Simulation summary

| crystal | space group | system | functional | remark | migration barrier (within the (001) plane) [eV] | migration barrier (in all three dimensions) [eV] | solution energy at the highest saddle (against bulk Rh) [eV] |
|---|---|---|---|---|---|---|---|
| N1 V2 | P-31m, no. 162 | rhodium hopping between interstitial positions | RPBE on r²SCAN geometries | not checked against measurements | 2.11 | 2.87 | 6.28 |